{"compound": "Cs2LuGaO4", "space_group": "Cc", "method": "r²SCAN", "volume [Å³/atom]": 21.3}
{"compound": "Mg8Ni3Mn2O13", "space_group": "P1", "system": "(103) surface", "method": "r2SCAN+U", "surface energy [J/m2]": 1.03}
{"compound": "GaAl4As5", "space_group": "R3m", "method": "r²SCAN", "formation energy [eV/atom]": -0.59}
{"compound": "La3YSb4Te4", "space_group": "Cm", "method": "r2SCAN+rVV10", "calculated band gap [eV]": 0.00}
{"compound": "Bi12GeO20", "space_group": "I-4, no. 82", "system": "wavelength: 248, thickness: 2000, diameter: 50, bias: 3, gap: HSE06, bands: semilocal, permittivity: 40", "method": "HSE06, with r2SCAN's spin-orbit correction", "remark": "with an input set by hand", "calculated band gap in the photodiode [eV]": 3.29}
{"compound": "Rb2PtF6", "space_group": "P-3m1", "system": "(0001) surface", "method": "r²SCAN", "ionization potential [eV]": 6.38}
{"compound": "ScSbTe3", "space_group": "R-3, no. 148", "method": "r2SCAN+D4", "magnetic moment [μB/atom]": 0.00}
{"compound": "Be2PN3", "space_group": "Cmc21, no. 36", "method": "HSE06", "magnetic moment [μB/atom]": 0.00}